Computed values

1. Au(111) with 3.4 Cl/nm² on the terrace, etch step *AuCl + *Cl → AuCl2(g) (the Au is an adatom, and takes Cl from the terrace), 1.16 nm² slab cell: RPBE//r2SCAN+rVV10 (remark: not checked against measurements; the saddle may be that of another motion) forward activation energy 0.07 eV, reverse barrier height referenced to the adsorbed products 0.84 eV
2. YRh2Si (#194), r2SCAN-optimized geometry: r2SCAN + SOC + Boltzmann transport with a constant mean free path (remark: not checked against measurements) orbital MR (B ⊥ I, Bλ = 100 T nm, three-axis average) 5.6 %, orbital MR (B ⊥ I, Bλ = 1000 T nm, three-axis average) 100 %, orbital Δρ/ρ (B ∥ I, three-axis average, Bℓ = 100 T nm) 2.1 %, orbital Δρ/ρ (B ∥ I, three-axis average, Bℓ = 1000 T nm) 22 %
3. amorphous gallium zinc oxide with an atomic Ga:Zn ratio of 1:5, O atom (bonded to 4 Zn; 3.17 Å from the defect) at interstitial H (charge -1; as H on metal; nearest metals Zn at 1.6 Å, Zn at 2.7 Å, Zn at 2.8 Å, Zn at 3.0 Å and Zn at 3.2 Å): r2SCAN (remark: such values missed their lab check; a learned potential made the glass; usually not the lowest form at this charge; includes a lasting rearrangement of the glass) nuclear quadrupole coupling constant C_Q of ¹⁷O -1.40 MHz, electric field gradient asymmetry parameter 0.37
4. single V adatom on D022-Al3V(101) with Al termination, ideal bulk truncation, energetically most favorable termination: RPBE + transition-state theory with r2SCAN vibrations (remark: the same calculation in r2SCAN missed its lab check on pure metals' adatoms; its lowest form is V on Al's site plus Al adatom; a lower path may exist; uses lower magnetic states in which it wasn't relaxed; this ideal face wouldn't be stable in equilibrium) base-10 logarithm of the defect diffusion coefficient (cm²/s) across [010] at 300 °C -20.6, log10 surface mass diffusivity δD [cm³/s], stoichiometric crystal, across [010], 100 °C -41.9, log10 surface mass diffusivity δD [cm³/s], stoichiometric crystal, across [010], 300 °C -30.3, log10 surface mass diffusivity δD [cm³/s], stoichiometric crystal, across [010], 400 °C -27.2
5. Al solute at the (21-31) twin boundary in hexagonal close-packed Ru, one segregated atom for every 0.93 nm² of boundary: PBEsol (remark: the same calculation in r2SCAN missed its lab check) minimum segregation energy over all sites, relative to a substitutional site in bulk Ru (negative if bound) -0.65 eV
6. gas-phase dissociation of the loosely bound CHFClI⁻ complex into CHFCl⁻ and I: ωB97M-V//ωB97X-D3(BJ) (remark: not checked against measurements) dissociation energy at 0 K 2.18 eV
7. wurtzite AlN:La with 25% cation substitution and La columns running along the c axis, relaxed lattice, Al36La12N48 simulation cell: r2SCAN κ⊥ (static, perpendicular to c, fixed strain) 13.69, static dielectric tensor component ε33 at fixed strain 14.16
8. amorphous In-Ga-Zn oxide (In:Ga:Zn = 3:1:1), O atom (bonded to 1 In, 1 Ga and 2 Zn; 3.54 Å from the defect) at interstitial H (charge -1; as a hydroxyl; nearest metals Ga at 2.5 Å, In at 2.7 Å, In at 3.0 Å, In at 3.0 Å and In at 3.3 Å): r2SCAN (remark: such values missed their lab check; a learned potential made the glass; it may ionize in a larger cell; metals trap two of the electrons, and in HSE06 such forms are almost never as stable as charge +1; includes a lasting rearrangement of the glass) nuclear quadrupole coupling constant C_Q of ¹⁷O -1.56 MHz, electric field gradient asymmetry parameter 0.87
9. an isolated pair of neutral Al and Mn atoms, lowest electronic state found, head-on collision, by centre-of-mass energy: scalar-relativistic MP2 (remark: not checked against measurements) turning-point distance for a collision energy of 1 eV 2.142 angstrom, turning-point distance for a collision energy of 3 eV 1.835 angstrom, turning-point distance for a collision energy of 10 eV 1.422 angstrom, turning-point distance for a collision energy of 300 eV 0.656 angstrom, turning-point distance for a collision energy of 1000 eV 0.435 angstrom, turning-point distance for a collision energy of 3000 eV 0.2866 angstrom
10. amorphous indium gallium zinc oxide with an atomic ratio of In:Ga:Zn = 3:1:2, In atom (with a share of the trapped electrons; neighbours O at 2.15, 2.15, 2.20 and 2.54 Å; nearest metal Ga at 2.84 Å; 1.81 Å from the defect) at an O vacancy (charge 0; the missing O was bonded to 2 In and 1 Ga; nearest metals Ga at 1.5 Å, In at 1.8 Å, In at 2.5 Å, Ga at 3.4 Å and Zn at 3.5 Å): LAK ΔSCF on r2SCAN geometries (remark: not checked against measurements; a learned potential made the glass) ΔBE(In 3d) relative to the In mean in the defect-free film 0.05 eV
11. Ga-O bond cleavage by H3PO4 in aqueous solution in Ga(OH)2(H2O)-OSn(OH)3 (a cluster model for In, Ga, Zn or Sn oxides such as IGZO or ITO), with 3 extra explicit water molecules and 1 M etchant, route where the new group first attaches to the metal: r2SCAN-D4/SMD//B3LYP-D4 (remark: this method missed its lab check; rough, as its top isn't a saddle; the metal has fewer neighbors than in many solids, so may react far more easily than its film; the metal may hold too few waters; ωB97M-V's barriers on metals are below measured ones; forms with a further bridge, which can be much lower, were left out) largest free energy barrier at 25 °C measured from the reactants or any preceding minimum 40.7 kJ/mol, log10 of the reaction rate per bond in 1/s from the Eyring equation at 25 °C with 1 M etchant 5.7
12. reaction B2* → 2 B* on Al-terminated γ-TiAl(110): harmonic transition-state theory on rev-vdW-DF2 (remark: this method missed its lab check on barriers; the saddle has no imaginary mode on a rigid slab; the barrier may be too low, as DFT didn't follow the whole path) log10(kf/s⁻¹) at 200 °C -3.1, log10(kf/s⁻¹) at 300 °C -0.3, log10(kf/s⁻¹) at 400 °C 1.7, log10 of the reverse reaction rate per site in s⁻¹ at unit coverages and 300 °C 7.4
13. reaction Ti(N(CH3)2)2(NH3)* → Ti(N(CH3)2)2(NH2)* + H* on N/Ti-terminated TiN(100): harmonic transition-state theory on r2SCAN+rVV10//rev-vdW-DF2 (remark: the same calculation in rev-vdW-DF2 missed its lab check on barriers; the barrier may be too low, as DFT didn't follow the whole path) log10(kf/s⁻¹) at 200 °C 9.1, log10(kf/s⁻¹) at 300 °C 9.7, log10(kf/s⁻¹) at 400 °C 10.1, log10 of the reverse reaction rate per site in s⁻¹ at unit coverages and 300 °C 4.6
14. SrPd3O4 (Pm-3n), r2SCAN structure: PBEsol + Boltzmann transport with a constant mean free path (remark: the same calculation in r2SCAN missed its lab check; it has a gap, or nearly one, in some functional, so may be no metal) ordinary low-field Hall coefficient RH at 295 K (negative for electrons) -9.79 ×10⁻¹⁰ m³/C
15. fluorinated α-Al2O3 (0001) slab, 15.3 bridging F per nm², 4.4 O per nm² replaced by 2 F each, 1.37 nm² slab cell: r2SCAN+rVV10 (remark: a rebuilt layer, which a real surface needn't reach; from a provisional projection) ICOHP(F-Al), mean for added F bonded to 2 Al -5.12 eV, mean F-Al bond order (ICOBI) for added F bonded to 2 Al 0.37
16. Cu2Cd Laves phase (#194), orientation-averaged, single crystal, diffuse surface scattering (p = 0): r2SCAN + SOC + a Boltzmann size-effect model (remark: not checked against measurements; its bulk resistivity comes from a calculation that missed its lab check) line resistivity at 295 K (5 nm CD, aspect ratio 1) 26.3 micro-ohm cm, line resistivity at 295 K (10 nm CD, aspect ratio 1) 16.7 micro-ohm cm, line resistivity at 295 K (20 nm CD, aspect ratio 1) 11.8 micro-ohm cm, line resistivity at 295 K (50 nm CD, aspect ratio 1) 8.83 micro-ohm cm